Compound & Space group & Case & Method & Remark & Result \\
\hline
the aqueous reaction Br2 + AlCl2(NH2)(H2O) → NH2Br + AlBrCl2(H2O) & - & undissociated molecules at 1 mol/L in pure water, no explicit solvent & PBE0-D3(BJ)/SMD//B3LYP-D4 & checked against only a few measurements & change in Gibbs energy on reaction at 25 °C 54.5 kJ mol⁻¹ \\
AlH3(N(CH3)3) adsorbed on Ir(111) precovered with 1.9 hfac per nm² & - & 1.61 nm² cell, hfac: hexafluoroacetylacetonate & RPBE//rev-vdW-DF2 & the same calculation in rev-vdW-DF2 missed its lab check on clean surfaces; it may split as it lands & E$_{ad}$ (negative = bound) -3.08 eV \\
amorphous In-Ga-O with In:Ga = 3:1 & - & O atom (bonded to 3 In; 2.52 Å from the defect) at interstitial H (charge +1; as a hydroxyl; nearest metals In at 2.4 Å, In at 2.6 Å, In at 2.6 Å, In at 2.8 Å and In at 2.9 Å) & r2SCAN meta-GGA & such values missed their lab check; a learned potential made the glass & ¹⁷O quadrupole coupling constant (C_Q) 5.31 MHz; asymmetry η$_Q$ of the quadrupole coupling tensor 0.46 \\
hydroxylated (101) face of α-cristobalite (SiO$_2$) bearing 4.9 Q³ silanols per nm² & - & etch step (*NH)SiF(CH3)2 + HF(g) + H2O(g) → *NH2 + H2O(g) + SiF2(CH3)2(g) (HF breaking the last Si-N back bond, with H2O as the proton's relay), 1.63 nm² cell & r²SCAN+rVV10 & - & N–H distance of the newly created bond at the product geometry 1.01 Å \\
S-doped SiGe (F-43m, 7.3×10²⁰ cm⁻³, 3.12% of Ge sites substituted) & - & ordered alloy, periodic array of neutral dopants, at the undoped r2SCAN lattice, site symmetry -43m, no spin-orbit coupling & HSE06 on r²SCAN geometries & not checked against measurements; another form is close in energy, and other methods may prefer it; its carriers are neither clearly free nor bound; the conduction band edge is ill-defined & ΔE of the lowest split CBM level (doped minus undoped) -0.341 eV; spectral weight of the lowest level of the split conduction band edge 42 %; doping-induced shift of the second-lowest level of the split conduction band edge 0.015 eV; spectral weight of the second-lowest level formed by splitting of the conduction band edge E$_c$ 23 %; energy shift due to doping of the third-lowest-lying level of the split conduction band bottom 0.221 eV; third-lowest split CB-edge level spectral weight 34 % \\
HfSSe (Se-Hf-S upward) on HfS$_2$, AbC BaC stacked heterobilayer & - & sites lettered from the bottom, anions in capitals, strained to a common lattice & HSE06-D3(BJ) on r²SCAN+rVV10 geometries & not checked against measurements; sensitive to the layer spacing, which this method didn't relax & ΔE vs. AbC AcB stacking 2.13 meV per unit cell \\
AlN(0001) with 75% of a monolayer of F, counted per top Al atom & - & recoil ejection of F from the surface, kick along the outward normal to the F atom, which has 1 F-Al bond to the surface and is outermost, 1.00 nm² cell at 0 K & PBEsol on r²SCAN geometries & not checked against measurements & E$_{removal}$ (neutral F to infinite separation, unrelaxed) 7.18 eV \\
nitrogen-vacancy–fluorine complex near the interface of SiO$_2$-capped polar GaN & - & 3.9 Å into the GaN from interface 1, the Ga face, (0001), of GaN against SiO2 & HSE06 hybrid DFT & one site in one model; shallow levels aren't counted & equilibrium trap charge state with the Fermi level at E$_v$ of GaN 2 e; q (E$_F$ at GaN CBM) 0.00 e \\
As-doped ZnTe (F-43m, 5.6×10²⁰ cm⁻³, 3.12% of Te sites substituted) & - & periodic array of neutral dopants, at the undoped r2SCAN+rVV10 lattice, no spin-orbit coupling & r2SCAN meta-GGA & not checked against measurements & Fermi level depth below the valence band maximum (undoped host, rigid-band approximation, same hole concentration) 0.160 eV; rigid-band DOS at E$_F$ of the host at the same p-type carrier concentration 5.3e+21 per eV per cm³ \\
corundum (Al$_2$O$_3$) & - & $\mathrm{Sc_{Al}}$ defect, charge +1, spin 1/2, about C1 symmetry, nucleus: Al with 6 O at 1.82 to 2.01 Å, 2.01 Å from the atom with the most spin & r²SCAN on HSE06 geometries & the isotropic part lacks core polarization & ²⁷Al Fermi contact coupling A$_{iso}$ -8.27 MHz; ²⁷Al anisotropic hyperfine constant b (A∥ = a + 2b) 0.51 MHz \\
Mo(110) covered by half a monolayer of O in 3-fold hollow sites with (2×1) periodicity & - & gain peak (mostly the rock of CH3 bonded to N) in the infrared difference spectrum (after less before, reacting groups only, field normal to the surface, 20 cm-1 line width) of the step SiMe3(NMe2) → SiMe3* + NMe2*, 1.1 nm² cell & r²SCAN+rVV10 & such values missed their lab check in r2SCAN+rVV10; the product may have lower forms & harmonic vibrational frequency 1209 cm-1 \\
HfSiO$_4$ & I4$_1$/amd, no. 141 & $\mathrm{La_{Hf}}$–$\mathrm{La_{Hf}}$ pair, charge 0, spin 1, about C1 symmetry, nucleus: La with 8 O at 2.26 to 2.48 Å, part of the defect, 4.83 Å from the atom with the most spin & PBEsol on HSE06 geometries & the defect's images may have set the spin's place; the isotropic part lacks core polarization & isotropic part of the ¹³⁹La hyperfine tensor -5.43 MHz; ¹³⁹La dipolar hyperfine term A$_{dip}$ (A∥ = A$_{iso}$ + 2A_dip) 15.8 MHz \\